First-principles data

formula; case; method; remark; ¹⁷O quadrupole coupling C_Q (eQV_zz/h) [MHz]
amorphous InGaZnO4 quenched at 270 K/ps; "O atom (bonded to 1 In and 2 Ga; 3.84 Å from the defect) at an O vacancy holding one H (charge +1; as H on metal; the missing O was bonded to 1 In and 3 Zn; nearest metals Zn at 1.9 Å, Zn at 1.9 Å, Zn at 2.3 Å, In at 2.4 Å and Ga at 3.6 Å)"; LAK on r2SCAN geometries; "such values missed their lab check; a learned potential made the glass"; 5.18